First-principles data

formula & space group & case & theory & remark & result \\
\hline
InGaZnO$_{4}$ (amorphous, low density, 5.24 g/cm³) & - & O atom (bonded to 2 In and 2 Zn; 3.43 Å from the defect) at interstitial H (charge -1; as a hydroxyl; nearest metals Zn at 2.7 Å, In at 2.8 Å, Ga at 2.8 Å, In at 3.0 Å and Zn at 3.1 Å) & DFT-r2SCAN & such values missed their lab check; a learned potential made the glass; metals trap two of the electrons, and in HSE06 such forms are almost never as stable as charge +1; includes a lasting rearrangement of the glass & oxygen-17 quadrupolar coupling C_Q 1.77 MHz; quadrupolar asymmetry parameter η$_{Q}$ 0.57 \\
clean vicinal Si(001)-2×1 with rebonded SB steps & - & reaction GeCl2(g) → GeCl2* (addition to dangling bonds; the Ge atom bridges the two sites) at the two atoms of the upper terrace's last dimer (bare Si and bare Si), A = 4.73 nm² per surface cell & rev-vdW-DF2//r²SCAN+rVV10 & r2SCAN+rVV10 missed its lab check on barriers; a lower path may exist; a structure isn't fully relaxed; other bonds change too; the steps were kept buckled, though a level form with spins is lower in some methods & activation barrier from the start of the path 0.72 eV \\
Ru(0001) + 8.9 F nm⁻² (terrace) & - & etch step *RuF4 + *F → RuF5(g) (the Ru is an adatom, and takes F from the terrace), surface area of 1.01 nm² per cell & transition-state theory on rev-vdW-DF2//r²SCAN+rVV10 & not checked against measurements; its electronic state is in doubt; the products lie above the transition state & log₁₀ k at 25 °C (k in s⁻¹, from the initial state) 5.2; log₁₀ k at 250 °C (k in s⁻¹, from the initial state) 8.7; log₁₀ k at 600 °C (k in s⁻¹, from the initial state) 10.5 \\
amorphous SiO2 with 4.1 OH per nm² & - & band of the torsion of OH bonded to Si (one mode per cell) at the reacting site before the step O-H* + O-Hf(C5H5)(NMe2)2* → (O)2Hf(C5H5)(NMe2)* + HNMe2 (earlier: HfCp(NMe2)3 binds at O-H and loses NMe2 as HNMe2), 1.5 nm² cell & rev-vdW-DF2 & such values missed their lab check in r2SCAN+rVV10; one small patch, and a learned potential made the glass & vibrational frequency in the harmonic approximation 871 cm^-1 \\
amorphous HfO$_{2}$ surface with an OH density of 6.7 nm⁻² & - & reaction O-H* + HfCl4 → O-HfCl3* + HCl at a full inhibitor layer of acetylacetone (enol) (bound by Hacac + OH* → C5H7O2* + H2O; 3.3 per nm²), 1.19 nm² surface unit cell, gas-phase pressure of 10 Pa & transition-state theory on HSE06-D3(BJ)//r²SCAN+rVV10 & not checked against measurements; from a constrained structure, not a true saddle; one patch of a glass that a learned potential made; the top may be a constrained point on the way into the layer; with estimated vibrations & log10 of the forward rate constant from the adsorbed state (s⁻¹) at 250 °C 7.4 \\
wurtzite aluminium nitride & P6$_{3}$mc & zirconium-for-aluminum substitution, total magnetic moment 0 μB for q = +1 and 1 μB for q = 0 & DD-r²SCAN & - & ΔQ in the one-dimensional configuration coordinate diagram (+1/0) 1.73 amu^½ Å; largest single-atom relaxation between charge states +1 and 0 0.15 angstrom \\
a single Rh adatom on one layer of pseudomorphic Ru on Rh(111) & - & - & transition-state theory on PBEsol & not checked against measurements; the added element's arrangement is assumed & adatom hop rate per path along the easy diffusion direction at 25 °C 1.3e+06 s⁻¹; adatom hop rate per path along the easy diffusion direction at 100 °C 2.5e+07 s⁻¹; adatom hop rate per path along the easy diffusion direction at 250 °C 7.1e+08 s⁻¹; adatom hop rate per path along the easy diffusion direction at 400 °C 4.5e+09 s⁻¹ \\
antipolar o-ZrO$_{2}$ (210) film (Pbca, freestanding, 3 cation layers thick) & - & orientation given in the axes of a 10.1 × 5.3 × 5.1 Å cell, both faces clean & PBEsol on r²SCAN+rVV10 geometries & not checked against measurements; it may have no barrier to the lower form; only metastable & surface energy γ (mean of both faces) 1.71 J m⁻²; E − E(bulk monoclinic P21/c) 1355.0 meV per cation; vacuum-level difference ΔE$_{vac}$ between the two sides (absolute value) 0.24 eV \\
bare Mo(110) & - & tetrakis(dimethylamido)hafnium adsorbed on a full inhibitor layer of (dimethylamino)trimethylsilane (bound by SiMe3(NMe2) → SiC5H14N* + ½ H2; 2.0 per nm²), 1.54 nm² cell & rev-vdW-DF2//r²SCAN+rVV10 & not checked against measurements & non-dissociative adsorption energy (negative if bound) -0.49 eV \\
epitaxial Ni strained to the in-plane lattice of Ru(0001) & - & 3 ML thick & r²SCAN+rVV10 & - & work function Φ 4.45 eV; shortest interfacial bond length to substrate Ru 2.56 angstrom; atoms-in-molecules (AIM) charge per atom of the first layer 0.00 e; top-layer spin magnetic moment per atom (Hirshfeld, absolute value) 0.89 μ_B; d-band center (ε$_{d}$) of the topmost layer relative to E$_{F}$ -1.63 eV \\